Calculated properties

We ran DFT-LDA on NbWS<sub>2</sub>Se<sub>2</sub> (space group P-6m2) (remark: doubtful: it includes the strain energy of another functional's geometry) and found that its enthalpy of formation is -0.89 eV per atom.
We ran DFT (PBEsol) on monoclinic nickel diphosphide (-1.6% biaxial strain parallel to (100)) and found that its lowest ω<sub>opt</sub>(Γ) (< 0 if imaginary) is 91.56 cm^-1.